{"formula": "Al2AsSb", "sg": "P3m1", "xc": "revPBE", "elastic constant C33 [GPa]": 117.1, "elastic constant C44 [GPa]": 26.54, "Poisson's ratio (Hill average)": 0.251, "Vickers hardness (empirical estimate) [GPa]": 4.855, "longitudinal speed of sound in a polycrystal [km/s]": 5.026, "transverse speed of sound in a polycrystal [km/s]": 2.900}